Calculated properties

rev-vdW-DF2 run on Sn2Ni2La [I4/mmm, no. 139] finished: V/N = 21 Å³/atom
MACE-MPA-0 (machine-learned potential) run on SnIn2HgMg2 [Pm, no. 6] finished: V/N = 25 Å³/atom